Relaxed structures from a DFT study of Bi on B's site in Al7BN8 (Cm)

They can include metastable forms and reference structures, such as a clean host or a free molecule. Learned potentials proposed many of the starting structures, and made any amorphous part.

A periodic cell (Al105B14BiN120, charge +1, atomic moments summing to 0.7 μB), relaxed in r2SCAN:
240
Lattice="9.7746 -9.1373 5.2844 -9.7746 -9.1373 -5.2844 4.8652 -9.1373 -10.5552" pbc="T T T"
N -1.679 -20.149 -13.338
N -1.678 -16.4 -13.338
Al -4.97 -16.664 -13.173
Al 0.05 -22.887 -13.129
Al 0.05 -13.662 -13.129
N 0.839 -21.372 -12.266
Bi -2.349 -18.274 -12.327
N 0.521 -18.275 -12.27
N -4.247 -15.23 -12.277
N 0.839 -15.177 -12.265
Al -2.41 -15.056 -12.263
N 2.978 -21.336 -10.667
N 2.978 -15.213 -10.667
N -1.929 -12.177 -10.673
Al -4.923 -15.231 -10.555
Al -0.035 -12.178 -10.552
N 3.113 -24.37 -10.526
Al 0.117 -21.329 -10.522
Al 4.87 -21.326 -10.545
N 3.084 -18.274 -10.531
N -1.776 -15.242 -10.536
Al 0.117 -15.22 -10.521
Al 4.87 -15.224 -10.545
N 3.113 -12.179 -10.526
Al 4.859 -9.137 -10.538
Al 0.09 -18.274 -10.432
N -1.781 -18.275 -10.198
Al 2.435 -10.695 -9.657
N 5.491 -25.906 -9.618
Al 2.47 -22.881 -9.635
N 5.489 -22.823 -9.625
N 0.64 -19.813 -9.6
Al 2.51 -19.787 -9.623
N 5.465 -19.819 -9.627
Al 2.51 -16.762 -9.623
N -4.3 -16.733 -9.629
N 0.641 -16.737 -9.6
N 5.465 -16.73 -9.627
N -4.285 -13.741 -9.644
Al -2.405 -13.725 -9.634
N 0.588 -13.671 -9.627
Al 2.471 -13.668 -9.635
N 5.489 -13.726 -9.625
N 0.57 -10.682 -9.637
N 5.491 -10.644 -9.618
Al -2.421 -16.652 -9.503
Al 4.929 -22.837 -7.853
Al -4.826 -13.702 -7.865
Al 4.929 -13.712 -7.852
Al -4.821 -10.673 -7.866
Al 4.805 -10.749 -7.888
Al 0.051 -10.648 -7.853
N 3.016 -22.965 -7.795
N 7.907 -22.608 -7.79
N 7.901 -19.899 -7.792
Al 0.07 -19.822 -7.825
Al 4.938 -19.781 -7.842
Al 9.819 -19.798 -7.845
N 3.028 -19.672 -7.783
N 3.028 -16.877 -7.783
Al 4.938 -16.768 -7.842
Al 9.82 -16.752 -7.845
Al 0.07 -16.729 -7.825
N 7.902 -16.65 -7.792
N 7.907 -13.941 -7.79
N -1.86 -13.834 -7.794
Al 0.051 -13.72 -7.847
N 3.016 -13.585 -7.794
N -6.738 -10.786 -7.807
N 2.941 -10.822 -7.81
N -1.863 -10.534 -7.8
N 2.94 -7.453 -7.81
N -1.854 -16.588 -7.715
N 0.648 -21.331 -6.971
Al 2.487 -21.321 -6.969
N 5.685 -21.312 -7.01
B 7.328 -21.284 -7.009
N 10.417 -21.302 -6.977
N 0.804 -18.275 -7.003
B 2.443 -18.275 -6.985
N 5.524 -18.275 -6.982
Al 7.36 -18.275 -6.968
N 10.578 -18.275 -6.999
B 7.328 -15.266 -7.009
N -4.08 -15.23 -7.005
B -2.437 -15.23 -6.957
N 0.648 -15.219 -6.971
Al 2.487 -15.229 -6.969
N 5.685 -15.237 -7.009
N 10.417 -15.247 -6.977
Al 7.364 -12.355 -6.978
B -7.315 -12.216 -7.024
N -4.232 -12.191 -7.014
Al -2.395 -12.185 -6.987
N 0.787 -12.19 -7.006
B 2.401 -12.186 -7.001
N 5.527 -12.182 -6.992
N -4.074 -9.137 -7.03
B -2.437 -9.137 -7.011
N 0.644 -9.137 -6.997
Al 2.484 -9.137 -6.976
N 5.214 -9.137 -7.005
N -6.782 -12.237 -5.482
N 2.965 -18.274 -5.395
N 12.733 -18.275 -5.373
N -1.921 -15.22 -5.368
N 7.846 -15.235 -5.388
N 2.952 -12.173 -5.397
N -1.892 -9.137 -5.421
N 2.952 -6.101 -5.397
Al 5.003 -21.32 -5.251
Al 4.865 -18.274 -5.269
Al 9.863 -18.274 -5.251
Al -0.019 -15.227 -5.259
Al 5.003 -15.229 -5.251
Al 9.739 -15.234 -5.268
Al -4.878 -12.194 -5.301
N -1.76 -12.199 -5.261
Al 0.106 -12.196 -5.253
Al 4.852 -12.18 -5.27
N 7.999 -12.17 -5.251
Al -4.735 -9.138 -5.271
Al -0.005 -9.137 -5.282
Al 0.106 -6.078 -5.253
N 3.127 -21.324 -5.248
Al 0.119 -18.275 -5.24
N 7.995 -18.275 -5.247
N 3.127 -15.225 -5.248
N -6.634 -9.138 -5.237
N 3.014 -9.137 -5.207
Al 4.849 -9.137 -5.165
Al -7.273 -10.724 -4.501
Al -7.273 -7.551 -4.501
Al 2.488 -19.831 -4.363
N 5.485 -19.773 -4.356
Al 7.363 -19.763 -4.357
N 5.485 -16.776 -4.356
Al 7.364 -16.786 -4.356
Al 2.488 -16.718 -4.363
N 10.344 -16.73 -4.353
Al 12.209 -16.717 -4.373
N -4.289 -13.681 -4.35
Al -2.403 -13.67 -4.352
Al 2.48 -13.735 -4.371
N 5.489 -13.671 -4.359
N -4.217 -10.69 -4.412
Al -2.352 -10.687 -4.398
N -4.217 -7.585 -4.413
Al -2.352 -7.587 -4.398
Al 2.479 -4.54 -4.371
N 0.606 -19.823 -4.348
Al -2.399 -16.783 -4.348
N 0.606 -16.726 -4.347
N 0.603 -13.731 -4.349
Al 7.369 -13.687 -4.35
N 10.362 -13.741 -4.343
N 5.475 -10.679 -4.344
N 0.56 -10.645 -4.344
Al 2.43 -10.645 -4.339
N 0.56 -7.629 -4.344
Al 2.43 -7.629 -4.34
N 0.603 -4.543 -4.349
Al 7.353 -10.76 -4.219
Al 0.074 -16.765 -2.57
Al 9.826 -16.764 -2.569
Al 4.953 -16.737 -2.581
Al 0.07 -13.694 -2.575
Al 4.949 -13.708 -2.58
Al 9.825 -13.692 -2.563
Al -4.668 -10.756 -2.638
Al 0.039 -10.669 -2.564
Al 4.929 -10.65 -2.553
Al 0.038 -7.605 -2.563
Al 4.929 -7.623 -2.553
Al -4.668 -7.518 -2.639
Al 0.069 -4.581 -2.575
N -1.844 -16.882 -2.508
N 7.912 -16.877 -2.515
N 3.037 -16.625 -2.522
N 3.03 -13.813 -2.539
N -1.844 -13.585 -2.51
N 7.914 -13.578 -2.51
N -1.887 -10.777 -2.516
N 3.017 -10.532 -2.513
N 3.017 -7.742 -2.513
N -1.887 -7.497 -2.516
N -1.844 -4.689 -2.51
N 3.03 -4.461 -2.539
N 7.92 -10.824 -2.43
N 0.664 -18.275 -1.695
Al 2.507 -18.274 -1.709
Al -2.384 -15.237 -1.699
N 0.818 -15.224 -1.735
B 2.46 -15.196 -1.739
N 5.542 -15.22 -1.73
Al 7.38 -15.226 -1.702
N 10.561 -15.222 -1.722
B 12.175 -15.226 -1.717
B -2.421 -12.228 -1.694
N 0.646 -12.179 -1.71
Al 2.488 -12.178 -1.701
N 5.694 -12.181 -1.721
B 7.337 -12.181 -1.673
Al -2.426 -9.137 -1.698
N 0.801 -9.137 -1.73
B 2.437 -9.137 -1.708
N 5.535 -9.137 -1.705
Al 7.377 -9.137 -1.664
N 0.646 -6.095 -1.71
Al 2.487 -6.096 -1.701
B -2.421 -6.047 -1.694
N 0.818 -3.051 -1.735
Al -2.384 -3.037 -1.699
N 2.993 -15.176 -0.197
N 7.854 -12.191 -0.084
N 2.97 -9.137 -0.118
Al 0.12 -15.218 0.018
Al 4.897 -15.217 -0.016
N 8.014 -15.213 0.023
N 3.129 -12.165 0.022
Al 5.005 -12.177 0.033
Al 9.755 -12.184 0.026
Al 0.111 -9.137 0.025
Al 4.872 -9.137 0.015
N 3.129 -6.109 0.022
Al 5.005 -6.097 0.033
Al 0.12 -3.056 0.018
N 8.017 -9.137 0.053
Al 2.504 -13.653 0.908
N 5.485 -13.731 0.934
Al 7.371 -13.741 0.933
Al 2.485 -10.682 0.919
N 5.494 -10.632 0.934
Al 7.375 -10.628 0.937
Al 2.485 -7.592 0.919
N 5.494 -7.642 0.934
Al 2.503 -4.622 0.908
Al 9.849 -10.647 2.715
N 7.931 -10.53 2.777
B 7.343 -9.137 3.571

A periodic cell (Al42B5BiN48, charge -2), relaxed in r2SCAN with forces of up to 0.19 eV/Å left:
96
Lattice="9.7657 0 0.0055 4.8829 -9.1373 0.0027 -0.0177 0 -10.5579" pbc="T T T"
Al 9.926 -9.134 -10.54
Al 5.036 -6.064 -10.518
Al 9.742 -6.091 -10.505
N 12.938 -6.063 -10.515
N 8.054 -3.062 -10.516
Al 9.923 -3.066 -10.52
Al 4.832 -3.032 -10.48
Al 0.058 -0.001 -10.523
N 3.148 -0.006 -10.511
Al 7.422 -7.523 -9.774
N 10.494 -7.604 -9.728
Al 12.314 -7.583 -9.682
Al 2.538 -1.606 -9.693
Al 7.419 -1.552 -9.671
N 5.596 -1.516 -9.706
N 5.527 -7.624 -9.591
Al 2.527 -4.564 -9.581
N 10.392 -4.596 -9.593
N 5.512 -4.536 -9.605
Al 7.399 -4.546 -9.587
N 10.407 -1.514 -9.599
N 8.303 -6.915 -8.314
N 3.456 -2.406 -8.339
Al 9.992 -7.513 -7.947
Al 5.051 -1.627 -7.929
Al 9.723 -1.587 -7.854
Al 4.806 -7.524 -7.84
N 12.685 -7.509 -7.802
Al 9.795 -4.596 -7.825
Al 4.875 -4.491 -7.85
N 7.828 -1.663 -7.806
N 2.995 -4.888 -7.724
N 7.905 -4.316 -7.723
Bi 7.328 -8.874 -6.988
B 12.202 -6.119 -6.982
N 5.506 -6.037 -7.002
Al 7.373 -6.027 -6.999
Al 2.513 -3.2 -7.022
B 7.337 -3.047 -6.994
N 10.433 -3.045 -6.986
N 0.184 -0.005 -6.982
N 5.423 -0.004 -7
Al 7.372 -0.021 -6.96
N 10.622 -6.075 -6.944
N 5.763 -3.057 -6.947
Al 4.897 -6.091 -5.269
N 12.776 -6.127 -5.346
N 3.133 -3.056 -5.266
N 7.908 -3.021 -5.35
Al 9.787 -3.039 -5.26
Al 14.602 -9.132 -5.167
N 8.027 -6.061 -5.232
Al 9.891 -6.085 -5.231
Al 5.017 -3.053 -5.242
Al 4.978 -0.018 -5.161
N 7.865 -0.006 -5.167
N 3.165 -0.046 -4.821
Al 2.516 -4.57 -4.372
Al 7.393 -4.569 -4.366
N 5.479 -7.602 -4.33
N 10.402 -7.596 -4.302
Al 12.251 -7.616 -4.295
Al 7.379 -7.548 -4.301
N 5.512 -4.596 -4.339
N 10.407 -4.536 -4.344
Al 2.498 -1.623 -4.255
N 5.534 -1.561 -4.295
Al 7.378 -1.534 -4.297
N 10.374 -1.528 -4.33
Al 4.965 -4.555 -2.563
Al 9.846 -4.576 -2.573
N 3.056 -4.474 -2.554
N 12.826 -7.744 -2.469
Al 4.972 -7.617 -2.543
Al 9.841 -7.579 -2.541
N 7.926 -7.435 -2.47
N 7.933 -4.659 -2.547
N 3.047 -1.715 -2.458
Al 4.965 -1.564 -2.536
Al 9.853 -1.516 -2.541
N 7.947 -1.396 -2.472
N 5.583 -9.136 -1.695
N 10.605 -9.136 -1.741
N 5.707 -6.079 -1.73
B 7.372 -6.051 -1.73
N 10.442 -6.068 -1.683
Al 12.283 -6.074 -1.67
B 2.483 -3.079 -1.72
N 5.555 -3.064 -1.664
Al 7.395 -3.058 -1.666
N 10.583 -3.054 -1.735
Al 2.541 -0.007 -1.708
B 7.38 -0.002 -1.703
N 7.865 -6.012 -0.251
N 2.961 -3.108 -0.255
N 7.957 -0.002 -0.121

A periodic cell (Al42B5BiN48, charge +2), relaxed in HSE06:
96
Lattice="9.7657 0 0.0055 4.8829 -9.1373 0.0027 -0.0177 0 -10.5579" pbc="T T T"
Al 5.008 -0.001 -10.55
Al 5.008 -6.079 -10.549
N 12.909 -6.099 -10.542
Al 9.891 -3.061 -10.546
N 8.026 -3.041 -10.545
N 3.118 -0.001 -10.505
Al 7.359 -7.566 -9.775
Al 2.476 -1.575 -9.778
N 10.391 -7.583 -9.686
Al 12.251 -7.591 -9.701
Al 2.487 -4.633 -9.654
Al 7.37 -4.507 -9.651
N 5.509 -1.557 -9.689
Al 7.369 -1.548 -9.704
N 5.489 -7.635 -9.622
N 10.373 -4.595 -9.623
N 5.491 -4.544 -9.626
N 10.372 -1.505 -9.62
N 8.058 -7.403 -7.99
N 3.176 -1.738 -7.993
Al 4.806 -7.534 -7.9
Al 9.991 -7.54 -7.904
Al 4.949 -4.6 -7.859
Al 9.831 -4.541 -7.856
Al 5.108 -1.6 -7.907
Al 9.689 -1.606 -7.898
N 12.693 -7.491 -7.809
N 3.038 -4.773 -7.8
N 7.92 -4.368 -7.797
N 7.812 -1.648 -7.812
N 5.541 -6.12 -6.999
B 12.207 -6.083 -6.99
N 10.601 -6.045 -6.988
Al 7.368 -5.944 -6.972
Al 2.485 -3.197 -6.975
N 5.719 -3.093 -6.991
B 7.323 -3.059 -6.992
N 10.424 -3.019 -6.996
N 0.445 -0.001 -7.011
Bi 2.535 -0.003 -7.027
N 5.416 -0.001 -6.989
Al 7.325 -0.002 -6.975
N 12.752 -6.096 -5.408
N 7.87 -3.045 -5.41
Al 4.879 -6.098 -5.273
N 8.004 -6.105 -5.259
N 3.121 -3.036 -5.262
Al 9.762 -3.042 -5.271
Al 9.891 -6.079 -5.243
Al 5.008 -3.061 -5.245
Al 5.008 -0.002 -5.164
N 7.908 -0.002 -5.232
Al 9.751 -0.001 -5.159
N 3.099 -0.002 -5.024
Al 2.5 -4.553 -4.364
N 5.502 -4.608 -4.363
Al 7.383 -4.588 -4.361
N 10.385 -4.532 -4.36
N 5.489 -7.603 -4.349
N 10.395 -7.597 -4.323
Al 12.257 -7.615 -4.331
N 5.513 -1.543 -4.326
Al 7.374 -1.526 -4.334
N 10.372 -1.537 -4.346
Al 7.363 -7.505 -4.233
Al 2.48 -1.635 -4.236
Al 4.958 -7.624 -2.553
Al 4.969 -4.566 -2.584
Al 9.852 -4.574 -2.581
Al 4.976 -1.552 -2.55
Al 9.841 -1.516 -2.55
N 12.815 -7.748 -2.507
Al 9.859 -7.587 -2.548
N 7.939 -7.457 -2.453
N 7.933 -4.697 -2.532
N 3.051 -4.444 -2.535
N 3.056 -1.683 -2.456
N 7.933 -1.392 -2.509
N 5.726 -6.089 -1.736
B 7.359 -6.059 -1.715
N 10.45 -6.073 -1.714
Al 12.284 -6.086 -1.707
B 2.476 -3.081 -1.718
N 5.567 -3.067 -1.717
Al 7.402 -3.054 -1.709
N 10.609 -3.05 -1.734
N 0.683 -0.001 -1.71
Al 2.518 -0.001 -1.695
N 5.719 -0.001 -1.743
B 7.354 -0.001 -1.729
N 7.876 -6.036 -0.16
N 2.994 -3.105 -0.163
N 7.886 -0.001 -0.141
Al 9.778 -6.071 -0.016
Al 4.895 -3.069 -0.018
Al 0.012 -0.001 -0.002

A periodic cell (Al42B5BiN48, charge +1, net moment 1 μB), relaxed in HSE06 with forces of up to 0.18 eV/Å left:
96
Lattice="9.7657 0 0.0055 4.8829 -9.1373 0.0027 -0.0177 0 -10.5579" pbc="T T T"
Al 0.007 -0.001 -10.554
Al 5.01 -6.079 -10.545
N 12.91 -6.096 -10.542
Al 9.893 -3.061 -10.542
N 8.028 -3.044 -10.545
N 3.117 -0.001 -10.502
Al 5.008 -0.002 -10.549
Al 7.371 -7.55 -9.763
Al 2.489 -1.59 -9.766
N 10.406 -7.586 -9.697
Al 12.258 -7.591 -9.698
N 5.523 -1.554 -9.7
Al 7.375 -1.548 -9.701
N 5.491 -7.631 -9.62
Al 2.489 -4.631 -9.646
N 10.373 -4.598 -9.62
N 5.49 -4.542 -9.623
Al 7.372 -4.509 -9.643
N 10.375 -1.508 -9.617
N 8.099 -7.287 -8.046
N 3.217 -1.855 -8.05
Al 4.801 -7.545 -7.889
Al 9.977 -7.529 -7.912
Al 4.943 -4.597 -7.853
Al 9.826 -4.544 -7.851
Al 5.095 -1.611 -7.915
Al 9.684 -1.595 -7.887
N 12.684 -7.487 -7.812
N 3.035 -4.798 -7.793
N 7.917 -4.343 -7.789
N 7.802 -1.653 -7.815
Bi 2.55 -0.003 -7.055
N 5.541 -6.119 -6.999
B 12.206 -6.09 -6.996
N 10.606 -6.045 -6.983
Al 7.374 -5.937 -6.985
Al 2.492 -3.204 -6.989
N 5.724 -3.095 -6.987
B 7.323 -3.052 -6.998
N 10.425 -3.021 -6.997
N 0.361 0 -7.007
N 5.418 -0.002 -6.994
Al 7.335 -0.002 -6.971
N 12.757 -6.1 -5.401
N 7.875 -3.04 -5.404
Al 4.883 -6.101 -5.274
N 7.999 -6.103 -5.259
N 3.117 -3.037 -5.262
Al 9.767 -3.039 -5.271
Al 9.886 -6.081 -5.246
Al 5.004 -3.059 -5.249
Al 4.988 -0.002 -5.162
N 7.89 -0.002 -5.215
Al 9.74 -0.001 -5.171
N 3.11 -0.001 -4.952
Al 2.5 -4.554 -4.369
N 5.501 -4.606 -4.364
Al 7.383 -4.586 -4.366
N 10.384 -4.534 -4.361
N 5.485 -7.604 -4.346
N 10.397 -7.592 -4.321
Al 12.253 -7.614 -4.327
N 5.514 -1.548 -4.323
Al 7.371 -1.527 -4.33
N 10.368 -1.535 -4.344
Al 7.367 -7.519 -4.233
Al 2.484 -1.621 -4.236
Al 4.959 -7.624 -2.554
Al 4.968 -4.566 -2.586
Al 9.85 -4.574 -2.583
Al 4.97 -1.554 -2.553
Al 9.843 -1.516 -2.551
N 12.815 -7.749 -2.5
Al 9.853 -7.585 -2.55
N 7.933 -4.689 -2.538
N 3.051 -4.451 -2.541
N 7.934 -1.391 -2.503
N 7.934 -7.442 -2.444
N 3.051 -1.697 -2.448
N 5.721 -6.087 -1.736
B 7.362 -6.058 -1.714
N 10.448 -6.071 -1.712
Al 12.283 -6.087 -1.704
B 2.479 -3.082 -1.717
N 5.566 -3.068 -1.715
Al 7.401 -3.053 -1.707
N 10.604 -3.052 -1.733
N 0.686 -0.001 -1.71
Al 2.522 -0.001 -1.694
N 5.717 -0.001 -1.745
B 7.357 -0.001 -1.725
N 7.873 -6.026 -0.176
N 2.99 -3.115 -0.18
N 7.898 -0.001 -0.141
Al 9.774 -6.075 -0.011
Al 4.892 -3.066 -0.014

A periodic cell (Al42B5BiN48), relaxed in HSE06 with forces of up to 0.29 eV/Å left:
96
Lattice="9.7657 0 0.0055 4.8829 -9.1373 0.0027 -0.0177 0 -10.5579" pbc="T T T"
Al 0.016 0 -10.553
Al 5.01 -6.078 -10.547
N 12.909 -6.091 -10.547
Al 9.893 -3.06 -10.544
N 8.026 -3.047 -10.549
N 3.111 0 -10.505
Al 7.38 -7.529 -9.76
Al 2.499 -1.608 -9.763
N 10.417 -7.591 -9.715
Al 12.261 -7.59 -9.702
N 5.534 -1.547 -9.719
Al 7.378 -1.548 -9.706
N 5.492 -7.627 -9.623
Al 2.491 -4.624 -9.643
N 10.371 -4.598 -9.624
N 5.489 -4.54 -9.627
Al 7.374 -4.514 -9.639
N 10.377 -1.51 -9.62
N 8.132 -7.182 -8.106
N 3.25 -1.956 -8.108
Al 4.794 -7.553 -7.884
Al 9.957 -7.513 -7.93
Al 4.93 -4.586 -7.858
Al 9.813 -4.552 -7.853
Al 5.077 -1.626 -7.934
Al 9.676 -1.584 -7.883
N 12.673 -7.481 -7.821
N 3.026 -4.825 -7.791
N 7.908 -4.313 -7.784
N 7.789 -1.654 -7.825
Bi 7.437 -9.131 -7.062
N 5.537 -6.112 -7.009
B 12.199 -6.098 -7.007
N 10.607 -6.046 -6.982
Al 7.377 -5.928 -7.009
Al 2.496 -3.211 -7.013
N 5.725 -3.094 -6.986
B 7.318 -3.039 -7.01
N 10.421 -3.024 -7.007
N 0.296 0.001 -7.014
N 5.406 -0.002 -7.006
Al 7.345 0 -6.974
N 12.76 -6.103 -5.398
N 7.878 -3.033 -5.401
Al 4.885 -6.103 -5.284
N 7.992 -6.101 -5.268
Al 9.878 -6.082 -5.254
Al 4.996 -3.056 -5.257
N 3.109 -3.035 -5.272
Al 9.768 -3.034 -5.281
Al 14.612 -9.136 -5.191
Al 4.97 0 -5.161
N 7.872 0 -5.205
N 3.119 0 -4.898
N 5.478 -7.604 -4.351
Al 2.497 -4.553 -4.383
N 5.498 -4.604 -4.371
Al 7.379 -4.583 -4.38
N 10.381 -4.533 -4.369
N 10.396 -7.584 -4.324
Al 12.248 -7.611 -4.328
N 5.513 -1.552 -4.327
Al 7.365 -1.526 -4.33
N 10.362 -1.532 -4.35
Al 7.367 -7.53 -4.24
Al 2.484 -1.607 -4.242
Al 4.957 -7.624 -2.562
Al 9.842 -7.582 -2.559
N 7.929 -4.676 -2.553
Al 4.962 -4.564 -2.595
Al 9.845 -4.573 -2.592
N 3.047 -4.461 -2.556
Al 4.959 -1.555 -2.563
Al 9.841 -1.514 -2.56
N 12.812 -7.749 -2.499
N 7.931 -1.388 -2.501
N 7.923 -7.425 -2.444
N 3.041 -1.711 -2.446
N 5.708 0 -1.755
N 5.709 -6.084 -1.744
B 7.359 -6.056 -1.722
N 10.441 -6.069 -1.714
Al 12.277 -6.085 -1.707
B 2.476 -3.08 -1.724
N 5.558 -3.067 -1.718
Al 7.394 -3.051 -1.709
N 10.592 -3.053 -1.741
N 0.685 0.001 -1.715
Al 2.522 0.001 -1.703
B 7.356 0 -1.728
N 7.864 -6.013 -0.204
N 2.981 -3.124 -0.208
N 7.906 0 -0.146
Al 9.764 -6.078 -0.007
Al 4.882 -3.061 -0.011
Al 5.021 0 0.001

A periodic cell (Al42B5BiN48, charge -1, net moment 1 μB), relaxed in HSE06:
96
Lattice="9.7657 0 0.0055 4.8829 -9.1373 0.0027 -0.0177 0 -10.5579" pbc="T T T"
Al 5.002 -6.069 -10.552
N 12.899 -6.085 -10.543
N 8.016 -3.052 -10.545
Al 9.885 -3.068 -10.548
Al 7.375 -7.565 -9.746
N 10.421 -7.597 -9.714
Al 12.261 -7.59 -9.702
Al 2.493 -1.571 -9.745
N 5.538 -1.54 -9.717
Al 7.378 -1.547 -9.705
N 5.474 -7.618 -9.641
Al 2.483 -4.615 -9.636
N 10.362 -4.604 -9.623
N 5.479 -4.533 -9.626
Al 7.366 -4.522 -9.633
N 10.357 -1.518 -9.638
N 8.169 -7.114 -8.132
N 3.287 -2.02 -8.13
Al 4.784 -7.548 -7.898
Al 9.965 -7.518 -7.921
Al 4.924 -4.578 -7.855
Al 9.807 -4.56 -7.852
Al 5.083 -1.62 -7.923
Al 9.669 -1.587 -7.895
N 12.667 -7.476 -7.821
N 3.023 -4.829 -7.785
N 7.905 -4.308 -7.778
N 7.784 -1.659 -7.825
Bi 7.375 -9.134 -7.228
N 5.115 -9.135 -7.024
N 5.539 -6.112 -7.016
B 12.201 -6.096 -7.008
N 10.615 -6.043 -6.977
Al 7.383 -5.93 -7.002
Al 2.501 -3.207 -7.005
N 5.733 -3.097 -6.982
B 7.321 -3.041 -7.01
N 10.423 -3.024 -7.014
N 5.421 -0.001 -6.994
Al 7.357 0 -6.965
N 12.77 -6.103 -5.399
N 7.888 -3.033 -5.401
Al 4.892 -6.102 -5.287
N 7.996 -6.091 -5.262
Al 9.882 -6.084 -5.253
Al 5 -3.055 -5.257
N 3.114 -3.047 -5.265
Al 9.775 -3.035 -5.284
N 7.889 0 -5.196
Al 9.754 0 -5.201
Al 4.945 -0.001 -5.144
N 3.191 -0.001 -4.659
N 5.478 -7.599 -4.354
Al 2.501 -4.56 -4.377
N 5.502 -4.604 -4.37
Al 7.384 -4.578 -4.375
N 10.385 -4.534 -4.366
N 10.363 -1.538 -4.351
N 10.42 -7.573 -4.327
Al 12.26 -7.612 -4.328
N 5.538 -1.566 -4.33
Al 7.378 -1.526 -4.33
Al 7.373 -7.533 -4.239
Al 2.491 -1.606 -4.24
Al 4.963 -7.619 -2.565
Al 9.823 -7.586 -2.576
Al 4.957 -4.561 -2.593
Al 9.84 -4.577 -2.59
N 3.045 -4.48 -2.552
Al 4.94 -1.552 -2.579
Al 9.847 -1.519 -2.562
N 12.818 -7.751 -2.494
N 7.927 -4.658 -2.55
N 7.936 -1.387 -2.497
N 7.909 -7.376 -2.433
N 3.026 -1.761 -2.435
Al 2.537 0 -1.758
N 5.713 0 -1.767
N 5.701 -6.075 -1.743
B 7.357 -6.056 -1.71
N 10.432 -6.078 -1.712
Al 12.27 -6.093 -1.704
B 2.474 -3.081 -1.712
N 5.55 -3.059 -1.715
N 10.584 -3.063 -1.739
Al 7.387 -3.044 -1.706
N 0.693 0 -1.728
B 7.359 0 -1.736
N 7.85 -6.017 -0.194
N 2.968 -3.119 -0.195
N 7.907 0 -0.149
Al 9.749 -6.089 -0.002
Al 4.866 -3.048 -0.005
Al 0.035 0 -0.008
N 3.146 0 -0.007
Al 5.026 0 -0.013

A periodic cell (Al42B5BiN48, charge -2), relaxed in HSE06:
96
Lattice="9.7657 0 0.0055 4.8829 -9.1373 0.0027 -0.0177 0 -10.5579" pbc="T T T"
Al 4.993 -6.061 -10.554
Al 9.876 -3.075 -10.55
N 12.887 -6.087 -10.539
N 8.005 -3.05 -10.542
N 5.465 -7.614 -9.66
Al 7.379 -7.608 -9.736
N 10.423 -7.609 -9.713
Al 12.262 -7.597 -9.703
Al 2.498 -1.529 -9.734
N 5.542 -1.528 -9.716
Al 7.38 -1.54 -9.706
N 10.347 -1.522 -9.657
Al 2.475 -4.612 -9.631
N 10.352 -4.613 -9.624
N 5.468 -4.524 -9.627
Al 7.357 -4.524 -9.628
N 3.319 -2.085 -8.151
N 8.196 -7.059 -8.149
Al 4.786 -7.553 -7.912
Al 9.963 -7.521 -7.916
Al 4.914 -4.567 -7.859
Al 9.799 -4.569 -7.855
Al 5.082 -1.619 -7.918
Al 9.671 -1.581 -7.91
N 12.665 -7.481 -7.82
N 3.017 -4.842 -7.779
N 7.9 -4.297 -7.773
N 7.783 -1.655 -7.824
Bi 2.477 0 -7.318
N 5.09 -9.134 -7.034
N 5.538 -6.11 -7.025
B 12.204 -6.1 -7.013
N 10.623 -6.043 -6.978
Al 7.384 -5.93 -7.005
Al 2.503 -3.208 -7.008
N 5.743 -3.098 -6.982
B 7.324 -3.039 -7.014
N 10.422 -3.025 -7.023
N 5.411 -0.001 -6.97
Al 7.356 -0.001 -6.955
N 12.78 -6.104 -5.396
N 7.899 -3.031 -5.399
Al 4.897 -6.102 -5.293
N 8.002 -6.09 -5.264
Al 9.89 -6.08 -5.259
Al 5.009 -3.058 -5.263
N 3.121 -3.048 -5.267
Al 9.781 -3.034 -5.29
Al 4.89 -9.136 -5.219
N 7.905 0 -5.191
Al 4.898 0 -5.106
N 5.493 -7.599 -4.366
Al 2.505 -4.566 -4.372
N 5.505 -4.606 -4.37
Al 7.388 -4.571 -4.369
N 10.387 -4.531 -4.367
N 10.377 -1.537 -4.363
N 10.433 -7.56 -4.34
Al 12.265 -7.613 -4.329
N 5.551 -1.577 -4.344
Al 7.382 -1.524 -4.332
Al 7.38 -7.52 -4.221
Al 2.498 -1.618 -4.223
N 3.305 0 -4.178
Al 4.976 -7.612 -2.569
Al 9.779 -7.6 -2.602
Al 4.946 -4.552 -2.59
Al 9.828 -4.585 -2.586
N 3.039 -4.519 -2.553
Al 4.896 -1.538 -2.606
Al 9.86 -1.525 -2.567
N 12.827 -7.756 -2.499
N 7.921 -4.619 -2.549
N 7.946 -1.382 -2.502
N 7.882 -7.275 -2.417
N 2.999 -1.863 -2.42
Al 2.584 0 -1.899
N 5.601 -9.136 -1.758
N 5.723 0 -1.785
B 7.363 0 -1.751
N 5.682 -6.056 -1.74
N 10.419 -6.095 -1.716
Al 12.258 -6.114 -1.703
B 7.35 -6.031 -1.693
B 2.466 -3.105 -1.695
N 10.566 -3.08 -1.736
N 5.536 -3.041 -1.719
Al 7.374 -3.023 -1.705
N 7.835 -6.011 -0.177
N 2.952 -3.126 -0.18
N 7.918 0 -0.158
N 3.159 0 -0.1
Al 9.732 -6.102 0
Al 4.849 -3.034 -0.003
Al 0.054 0.001 -0.035
Al 5.026 0 -0.038
